Calculated properties

GaAlPSb (space group R3m), (11-20) surface plane, 4.1 Å film
functional: GGA-PBE
ionization potential: 5.24 eV

Sn₂GeSe₆ (space group P-31m), freestanding sheet, 2 layers
functional: r2SCAN meta-GGA
ionization potential: 6.11 eV

MgZnO₂, (11-20) slab, about 8 Å thick ({110} on the underlying cubic axes), with Hg for the outermost Zn
functional: GGA-PBEsol
ionization potential: 4.98 eV

Si5C (space group I-4m2), (100) surface, 7.1 Å film, hydrogen-capped
functional: r2SCAN meta-GGA
ionization potential: 4.17 eV